DFT-r2SCAN predicts that a neutral Hf vacancy (V_Hf) (next to 2 C and 1 N) in Hf8C3N2 (space group C2/m, #12) (pure-element reservoirs, 26-atom supercell) has a defect formation energy of 3.7 eV.